Simulation summary

ordered InP₀.₅Sb₀.₅ (R3m, no. 160) by PET-OMAD-S (machine-learned potential) => heat of formation -0.09 eV/atom
Zr2N (P42/mnm), (100) surface, 10.7 Å film by PBEsol => nearest-neighbor distance averaged over all atoms 2.223 Å, geometric slab thickness excluding atomic radii 9.671 Å, shortest interatomic distance 2.127 Å
ordered GaTe₀.₅Se₀.₅ (R3m, no. 160), two-dimensional (2D) nanosheet, 3-layer by r2SCAN+rVV10 (remark: doubtful) => EA 4.70 eV
CdInAlO₄ (R3m, no. 160), Sn(In), 1 in every 4, with +1.5% equibiaxial strain parallel to (0001) in the ordered crystal's frame by SevenNet-0 (machine-learned potential) => substitution energy E_sub 0.16 eV
ordered Ge₀.₇₅Si₀.₂₅O₂ (P2/m, no. 10), Si(Ge)[0] (site 2 of 2), 48-atom simulation cell, with respect to the elemental phases by r2SCAN+D3(BJ)-ATM (remark: doubtful: it includes the strain energy of another functional's geometry) => defect formation enthalpy ΔHf -3.03 eV
Cs₂HgGeCl₆ (Amm2, no. 38), Csᵢ[0], 30-atom supercell by PBEsol => largest displacement magnitude among host-lattice atoms 1.052 Å
Ca₃PI₃ (I4₁32, no. 214), V(P)[0], 28-atom simulation cell, with respect to the elemental phases by r2SCAN => defect formation enthalpy ΔHf 4.85 eV
BaPb (P2₁/m, no. 11) by PBEsol => electronic density of states near the Fermi level (within about 0.4 eV) 0.511 states/eV per atom
ordered In₀.₅Ga₀.₅P (Pm, no. 6), Sn(P) (site 4 of 6), 1 of 12 replaced by PET-OMat-S (machine-learned potential) => substitution energy E_sub 1.86 eV
ordered In₀.₇₅Ga₀.₂₅Se (P3m1, no. 156), V(In)[0] (site 2 of 3), 32-atom supercell by LDA (remark: doubtful) => total spin magnetic moment of the cell 0.000 μ_B, max. atomic spin moment ms 0.000 μ_B
Sc2Pt3Si2 (Pbam), (010) surface, 4.4 Å film by vdW-DF-cx (remark: doubtful: it includes the strain energy of another functional's geometry) => γ_surf 2.12 J m-2
ordered NaCl₀.₅Br₀.₅ (R3̄m, no. 166), Naᵢ[0], 28-atom supercell by PBE => largest displacement magnitude among host-lattice atoms 0.478 Å